Computed values

compound & symmetry & theory & remark & formation energy per atom [eV/atom] & experiment \\
\hline
NaCd2InS4 & Cm & PBEsol & - & -0.7 & - \\
Nb6Mo5Ti & Immm & r2SCAN & - & -0.1 & - \\
Pb4SnS2Se3 & R-3m & BEEF-vdW & doubtful: it includes the strain energy of another functional's geometry & -0.6 & - \\
Sc6RuS2 & P-62m & MACE-MPA-0 (machine-learned potential) & - & -0.9 & - \\
CsTlRuH6 & F-43m & r2SCAN & - & 0.3 & - \\
HfTi2Mo2N5 & R3m & r2SCAN+SOC & doubtful: it includes the strain energy of another functional's geometry & -1.2 & - \\
CaSi4O4 & I41/amd & BEEF-vdW & - & -1.3 & - \\
GaTaO4 & Cmmm & HSE06 & - & -2.5 & - \\
Mg2NiGaO6 & R3 & r2SCAN & - & -1.9 & - \\
CoCu2AuIn2 & P-4m2 & LDA & doubtful: it includes the strain energy of another functional's geometry & 0.1 & - \\
SrLa2TiO6 & R-3 & r2SCAN & - & -3.5 & - \\
ZrAgGe2 & P4/nmm & MS-B86bl & doubtful: it includes the strain energy of another functional's geometry & -0.5 & - \\
CaIn2Po4 & I422 & PBEsol & - & -0.4 & - \\
YLuC3N6 & R3 & WC & doubtful: it includes the strain energy of another functional's geometry & -0.8 & - \\
hexagonal FeGe & - & TM & doubtful: it includes the strain energy of another functional's geometry & -0.2 & - \\
La5OsSe4 & I4/m & rMS-RPBEl & doubtful: it includes the strain energy of another functional's geometry & -1.6 & - \\
BaPdSb2 & Cmcm & WC & doubtful: it includes the strain energy of another functional's geometry & -0.8 & - \\
ZnSiO3 & Pmma & rev-vdW-DF2 & - & -2.3 & ZnSiO3 (phase not stated): formation enthalpy -2.616 eV/atom \\
NiZr4N5 & I4/m & HSE06 & - & -1.5 & - \\
stillwellite-type PbBPO5 & - & mBEEF & - & -2.4 & - \\
ZnMnGe & P4/nmm & PET-OMat-S (machine-learned potential) & not the ground state & -0.1 & - \\
PdZn4 & Immm & AM05 & doubtful: it includes the strain energy of another functional's geometry & -0.2 & - \\
Mg2AsSb3 & Cmc21 & SCAN & doubtful: it includes the strain energy of another functional's geometry & 0.0 & - \\
Sr3RuS6 & R-3c & HSE06 & doubtful: it includes the strain energy of another functional's geometry & -1.1 & - \\